[r²SCAN] RhAu2Zn6 (C2/m): formation enthalpy = -0.28 eV per atom
[r²SCAN] Au3Ge2Sb2 (C2/m): g(EF) = 0.33 per eV per atom